Calculated properties

Q: What does r²SCAN give for SiO2 (silica) (space group P41212) (α-cristobalite, shear on (010) along [100], other stresses relaxed) (remark: past the peak, where the crystal may have given way; past the first instability in r2SCAN)?
A: The length of the most stretched Si–O bond at 56.9% shear strain is 1.651 Å.